Computed values

gaseous Hf(MeCp)2Me(OMe), name: methoxo(methyl)bis(methylcyclopentadienyl)hafnium / ωB97X-D3(BJ) / MeCp-Hf-MeCp angle 129 degrees / smallest MeCp-Hf-O angle 107 degrees / largest MeCp-Hf-O angle 109 degrees